When an O atom (in C9H17N2O3Zr; bonded to H and O; accepting an H bond from O, donating an H bond to O) of the adsorbed product of the step O-Zr(C5H5)(NMe2)2* + O3 → O-Zr(C5H5)(NMe2)(NMeCH2-OOOH)* (earlier: ZrCp(NMe2)3 binds at O-H and loses NMe2 as HNMe2) on hydroxylated monoclinic ZrO₂ (-111) facet with 4.5 μ-OH groups per nm² (adsorbed at a surface density of 0.75 × 10¹⁴ per cm²) is calculated with r2SCAN+rVV10 (remark: the product may have lower forms), the bond length O-H is 1.03 Å, the bond length O-O is 1.40 Å, the hydrogen-bond length from H to its acceptor (accepted from O) is 2.02 Å, the hydrogen-bond length from H to its acceptor (donated to O) is 1.55 Å and the height above the adsorbate-free surface's top heavy atom is 0.9 Å.